DFT results

C replacing O near the interface of an amorphous Al$_{2}$O$_{3}$ layer on amorphous In$_{3}$GaZn$_{2}$O$_{8}$, distance from interface 1 into the amorphous Al$_{2}$O$_{3}$: 0.3 Å | DFT-r2SCAN (remark: one site in one model; a metastable level in HSE06; includes a wider rearrangement of the stack; the same calculation in HSE06 missed its lab check) | defect level (+3/+2) above E$_{V}$ of a-In$_{3}$GaZn$_{2}$O$_{8}$: 1.09 eV
Al2Ti (Cmmm), randomly placed Ti atoms on Al sites, 6.2 per 100 lattice sites, or 9% of the Al sites, begun with parallel moments | DFT-PBEsol (remark: relaxed without spin) | g(E$_{F}$), electronic density of states per atom at the Fermi level: 0.66 states/(eV atom)
PtF6 adsorbed on Si-terminated PtSi(011) (axes b < a < c) precovered with 5.1 F per nm², 1.58 nm² cell | rev-vdW-DF2 (remark: the surface itself rearranges; an adsorbed state may be short-lived) | smallest bond length between F of the adsorbate and Si of the surface: 1.67 angstrom | longest Pt–F bond in the adsorbed species: 2.15 angstrom
adsorbate-free Mo(110), band of the C-H stretch of CH bonded to two C and N (2 modes per cell) at the reacting site after the step SiH3(NiPr2) → SiH3* + NiPr2*, slab model with a cell area of 1.1 nm² | rev-vdW-DF2 (remark: the product may have lower forms) | mean length of the bonds involved in the stretch: 1.133 angstrom
antipolar orthorhombic (Pbca) ZrO2 with La on 6.25% of the cation sites and Mo on 3.12% of the cation sites, stress-free, one quasi-random Zr29La2MoO64 cell | r2SCAN+rVV10 (remark: not checked against measurements) | computed band gap (counting any defect levels): 2.24 eV
amorphous InGaZnO_x (In/Ga/Zn molar ratio 1/2/1), O atom (bonded to 2 In and 1 Zn at 1.91 to 2.09 Å), sample 5, generated by quenching, no defect introduced | r2SCAN with semicore states (remark: such values missed their lab check; a learned potential made the glass) | ¹⁷O quadrupole coupling constant (C_Q): 4.62 MHz
an In vacancy near the interface of Al2O3 on cation-terminated In0.5Ga0.5As(001), 6.4 Å into the In0.5Ga0.5As from interface 2, the lower cation-terminated (001) face of In0.5Ga0.5As against Al2O3, at a site bonded to 4 As | DFT-HSE06 (remark: one site in one model; one charge is only metastable; this method missed its lab check) | E$_{T}$,vert(-2→-3) − E$_{V}$(In$_{0.5}$Ga$_{0.5}$As): 0.96 eV | E(q = -3, geometry of q = -2) − E(q = -3, relaxed geometry): 0.25 eV | E$_{T}$,vert(-3→-2) − E$_{V}$(In$_{0.5}$Ga$_{0.5}$As): 0.50 eV | E(q = -2, geometry of q = -3) − E(q = -2, relaxed geometry): 0.21 eV | ΔQ (-2/-3): 4.3 amu^½ Å
β-Ga2O3 (C2/m), Sb on Ga's site, charge +1, spin 1/2, on the Ga site with 6 O at a mean 2.00 Å, about Cs symmetry, nucleus: Ga with 4 O at 1.82 to 1.85 Å, 3.42 Å from the atom with the most spin, mean of 2 alike | DFT-HSE06 (remark: this charge is never the stable one; the isotropic part lacks core polarization) | smallest-magnitude principal value of the ⁶⁹Ga hyperfine tensor: 61.8 MHz | middle principal value of A(⁶⁹Ga) by magnitude: 61.9 MHz | principal value of A(⁶⁹Ga) with the greatest magnitude: 69.5 MHz
monolayer WSe$_{2}$ capped with amorphous HfO$_{2}$, interstitial H (charge +1; 1.7 Å into the amorphous HfO2 from the interface; nearest its centre are H at 0.0 Å, O at 1.0 Å and O at 2.0 Å) in a stack | PBEsol on HSE06+D3(BJ) geometries (remark: atoms' shifts narrowly missed their lab check; one small model of the interface; includes a wider rearrangement of the stack) | initial-state contribution to the defect-induced O 1s binding-energy shift of an atom 1.0 Å from the defect's center: 1.09 eV | initial-state contribution to the defect-induced O 1s binding-energy shift of an atom 2.0 Å from the defect's center: 0.31 eV | initial-state contribution to the defect-induced Hf 4f binding-energy shift of an atom 2.5 Å from the defect's center: 0.29 eV | initial-state contribution to the defect-induced Hf 4f binding-energy shift of an atom 2.6 Å from the defect's center: 0.04 eV | initial-state contribution to the defect-induced O 1s binding-energy shift of an atom 2.7 Å from the defect's center: 0.19 eV | initial-state contribution to the defect-induced Hf 4f binding-energy shift of an atom 2.7 Å from the defect's center: 0.09 eV
hexagonal La2O3 (P-3m1), Ge on La's site next to Y on La's site, charge -3 | DFT-r2SCAN | net Bader charge of one oxygen atom located 1.2 Å from the centre of the defect: -1.36 e | net Bader charge of one oxygen atom located 2.3 Å from the centre of the defect: -1.43 e | net Bader charge of one lanthanum atom located 2.9 Å from the centre of the defect: 2.01 e | net Bader charge of one lanthanum atom located 3.1 Å from the centre of the defect: 2.02 e | net Bader charge of one oxygen atom located 3.1 Å from the centre of the defect: -1.39 e | net Bader charge of one oxygen atom located 3.2 Å from the centre of the defect: -1.40 e
S substituted for Si at the coincidence heterointerface between (110)-oriented tetragonal MoSi$_{2}$ and (110)-oriented bcc Ta, substitution on the most open Si site at one solute atom per 1.06 nm², 3:7 surface-cell supercell, twisted 24.7°, Ta strained by 1.4% and -3.1% | DFT-r2SCAN (remark: not checked against measurements; an idealized interface, with no sites tried inside the Ta) | E$_{seg}$ relative to a substitutional site in bulk MoSi$_{2}$ (negative if bound): -0.86 eV
Si(100)-(2×1) with every dimer capped by one NH$_{2}$ and one H, the NH$_{2}$ groups aligned on one side of the row, O atom (in CH2O2; bonded to H and C) of reacted HCOOH (inserted into a surface Si-Si bond), surface coverage 0.85 nm⁻² | HSE06 ΔSCF on r2SCAN+rVV10 geometries (remark: other products may be lower) | E$_{B}$(O 1s) (adsorbate-free surface E$_{vac}$ = 0, calibrated to one experimental line): 536.81 eV